DFT results

Within PET-OMat-S (machine-learned potential), Ti₃Si₄C₇ [R3m] (+1% isotropic strain within the (10-10) plane) is found to have an E(ε) − E(0) of 2.840 meV/atom and an average in-plane stress (σ_xx + σ_yy)/2 (tensile > 0) of 3.826 GPa.